formula & space group & functional & mean atomic volume [Å3/atom] \\
\hline
NiPd₂ & Immm & GGA-PBEsol & 13.3 \\